Simulation summary

With PBE0, we obtain for NaPO2F2 (Pnma, no. 62) a calculated band-gap energy of 7.94 eV.
Calculations on wurtzite-stannite copper cadmium germanium sulfide with r2SCAN yield a calculated density of 4.62 g/cm^3, an E_compound − E_competing phases of -4 meV per atom and a cohesive energy per atom of 3.59 eV per atom. Experiment gives Cu2CdGeS4 (Pmn21) a density of 4.6067 g/cm³ (orthorhombic, from X-ray cell).
With r²SCAN+U, we obtain for Sr3V2P2O6 (C2/m, no. 12) a calculated density of 4.02 g/cm^3.
Calculations on Cs3NbF8 (I-42m) with an optimally tuned hybrid (PBE-based) yield a tuned short-range exact-exchange admixture of 39.4 % and a spatial spread of the Wannier orbital on which the hybrid functional is tuned of 0.58 Å².
Calculations on Ra2PbO4 (C2/m, no. 12) with r2SCAN yield a calculated density of 8.20 g/cm^3, an E_compound − E_competing phases of 90 meV per atom and a cohesive energy per atom of 4.48 eV per atom.
With r2SCAN, we obtain for YCdSn (P6_3/mmc, no. 194) an average volume per atom of 25.7 Å3/atom.
Calculations on Li7Pr2C (P2_1/m, no. 11) with r²SCAN+rVV10 yield an average volume per atom of 22.7 Å3/atom.
Calculations on lanthanum orthoborate (LaBO3) (R-3c, no. 167) with PBE yield a net spin moment of 0.00 μB/atom.